Computed values

| formula | symmetry | functional | remark | energy relative to the composition-weighted average of V6Cr5In and V6Mo5In in their Immm forms [meV/atom] |
|---|---|---|---|---|
| orthorhombic Cr1 In1 Mo4 V6 | Imm2, No. 44 | HSE12s | doubtful: it includes the strain energy of another functional's geometry | 19.46 |